We ran DFT-r2SCAN on a Ga atom (bonded to 4 O; 3.28 Å from the defect) at an O vacancy (charge +2; the missing O was bonded to 2 Ga and 1 Zn; nearest metals Ga at 2.1 Å, Ga at 2.5 Å, Zn at 2.6 Å, Ga at 2.9 Å and Ga at 3.3 Å) in amorphous Ga-Zn oxide (Ga:Zn = 5:1) (remark: not checked against measurements; a learned potential made the glass; includes a lasting rearrangement of the glass; without the cell's charged background, about 0.2 eV higher per unit of positive charge; with the core hole its sign may differ) and found that its initial-state Ga 1s binding-energy shift (relative to its element's mean in the defect-free film) is 0.33 eV and its initial-state Ga 1s binding-energy shift (relative to the same atom without the defect) is 0.08 eV.

We ran DFT-r2SCAN on a Ga atom (bonded to 4 O; 2.97 Å from the defect) at interstitial H (charge +1; as a hydroxyl; nearest metals Ga at 2.4 Å, Ga at 2.4 Å, Ga at 2.8 Å, Zn at 2.9 Å and Ga at 3.0 Å) in amorphous InGaZnO_x (In/Ga/Zn molar ratio 1/4/1) (remark: not checked against measurements; a learned potential made the glass; without the cell's charged background, about 0.2 eV higher per unit of positive charge; with the core hole its sign may differ) and found that its initial-state Ga 1s binding-energy shift (relative to its element's mean in the defect-free film) is 0.21 eV and its initial-state Ga 1s binding-energy shift (relative to the same atom without the defect) is -0.01 eV.

When a Ga atom (bonded to 4 O; 3.95 Å from the defect) at an O vacancy (charge 0; the missing O was bonded to 1 In and 2 Ga; nearest metals Ga at 1.3 Å, Ga at 1.4 Å, In at 2.6 Å, Ga at 3.3 Å and In at 3.7 Å) in amorphous In-Ga-O with In:Ga = 1:5 is calculated with DFT-r2SCAN (remark: not checked against measurements; a learned potential made the glass; with the core hole its sign may differ), the initial-state Ga 1s binding-energy shift (relative to its element's mean in the defect-free film) is 0.21 eV and the initial-state Ga 1s binding-energy shift (relative to the same atom without the defect) is 0.04 eV.